crystal & symmetry & system & functional & remark & phonon frequency at 50% cumulative lattice thermal conductivity [THz] & phonon MFP at 50% thermal conductivity accumulation [nm] \\
\hline
4H-SiC & - & point defect Co_{C}, 4H, C k site, -1 charge state, off-center Co, resembling a vacancy–interstitial pair, free-carrier scattering neglected, defect concentration 1×10²⁰ cm⁻³, 300 K, RTA & PBEsol (partly with r²SCAN force constants) + T-matrix and Boltzmann transport & the same calculation in r2SCAN missed its lab check on dopants that give free carriers; the defect's scattering is probably a little low; from a small supercell, whose images affect the defect strongly & 2.3 & 1700 \\
zinc-blende BP & F-43m & point defect In_{B}, defect charge q = 0, n_def = 1 × 10^20 cm^-3, T = 300 K, RTA solution & r²SCAN + T-matrix and Boltzmann transport & this method missed its lab check & 5.8 & 95 \\
wurtzite BeO & - & point defect Ge_{Be}, defects of charge +2 at 1×10²⁰ cm⁻³, 300 K, single-mode relaxation time approximation, no scattering by free electrons or holes & HSE06 (partly with r²SCAN force constants) + T-matrix and Boltzmann transport & the same calculation in r2SCAN missed its lab check on dopants that give free carriers; the defect's scattering is probably a little low & 10 & 41 \\
beta-Si3N4 & - & point defect Sn_{Si}, BTE-RTA, T = 300 K, n_def = 1 × 10^20 cm^-3, charge q = -2, Sn relaxed into a vacancy–Sn_i-like complex, phonon–electron scattering omitted & r²SCAN + T-matrix and Boltzmann transport & this method missed its lab check on dopants that give free carriers; the defect's scattering is probably a little low; this method makes the pure crystal's conductivity far too high & 3.4 & 120 \\
BN & F-43m & point defect Na_{i}, defects of charge +1 at 1×10²⁰ cm⁻³, 300 K, single-mode relaxation time approximation, no scattering by free electrons or holes & r²SCAN + T-matrix and Boltzmann transport & this method missed its lab check on dopants that give free carriers; the defect's scattering is probably a little low & 5.2 & 790 \\
wurtzite AlN & - & point defect Mg_{i}, defects of charge +2 at 1×10²⁰ cm⁻³, 300 K, single-mode relaxation time approximation, no scattering by free electrons or holes & HSE06 (partly with r²SCAN force constants) + T-matrix and Boltzmann transport & the same calculation in r2SCAN missed its lab check on dopants that give free carriers; the defect's scattering is probably a little low & 3.3 & 640 \\
α-Al$_{2}$O$_{3}$ & - & bismuth on the aluminum site, uncharged defects at 1E20/cm3, 300 K, relaxation-time approx. & r²SCAN + T-matrix and Boltzmann transport & this method missed its lab check; may not be converged in the phonon mesh & 5.5 & 27 \\
zinc-blende GaP & F-43m & Ge on P's site, charge -1, no free-carrier scattering, 1e20 defects/cm³, 300 K, relaxation-time approximation & HSE06 (partly with r²SCAN force constants) + T-matrix and Boltzmann transport & the same calculation in r2SCAN missed its lab check on dopants that give free carriers; the defect's scattering is probably a little low & 1.8 & 680 \\
zinc-blende InP & F-43m & point defect As_{In}, defects of charge +2 at 1×10²⁰ cm⁻³, 300 K, single-mode relaxation time approximation, no scattering by free electrons or holes & r²SCAN + T-matrix and Boltzmann transport & this method missed its lab check on dopants that give free carriers; the defect's scattering is probably a little low & 1.2 & 670 \\
diamond cubic Si & - & point defect In_{Si}, defects of charge -1 at 1×10²⁰ cm⁻³, 300 K, single-mode relaxation time approximation, no scattering by free electrons or holes & PBEsol (partly with r²SCAN force constants) + T-matrix and Boltzmann transport & the same calculation in r2SCAN missed its lab check on dopants that give free carriers & 1.5 & 500 \\
zinc-blende AlP & - & point defect N_{P}, defect charge q = 0, n_def = 1 × 10^20 cm^-3, T = 300 K, RTA solution & HSE06 (partly with r²SCAN force constants) + T-matrix and Boltzmann transport & the same calculation in r2SCAN missed its lab check & 2.4 & 390 \\
cubic diamond (C) & - & point defect Mg_{C}, defects of charge -2 at 1×10²⁰ cm⁻³, 300 K, single-mode relaxation time approximation, no scattering by free electrons or holes & PBEsol (partly with r²SCAN force constants) + T-matrix and Boltzmann transport & the same calculation in r2SCAN missed its lab check on dopants that give free carriers; from a small supercell, whose images affect the defect strongly & 5.3 & 1900 \\